r2SCAN meta-GGA predicts that NaCu3S3 (space group P-6m2) (no spin) has a crystal density of 4.30 g/cm^3, a cohesive energy of the solid of 3.54 eV atom⁻¹ and an electronic DOS g(EF) of 0.941 per eV per atom.
r2SCAN meta-GGA predicts that Sc2Ti2B5C (space group R-3m) has a crystal density of 4.03 g/cm^3, a cohesive energy of the solid of 6.53 eV atom⁻¹ and an electronic DOS g(EF) of 0.256 per eV per atom.
r2SCAN meta-GGA predicts that BaCuB2O5 (space group C2) has a crystal density of 4.24 g/cm^3, an energy relative to competing phases of 17 meV per atom and a cohesive energy of the solid of 6.02 eV atom⁻¹.
r2SCAN+U predicts that Mn2MoO2(BO3) (space group Pbam) has a crystal density of 4.97 g/cm^3 and an energy relative to competing phases of -26 meV per atom.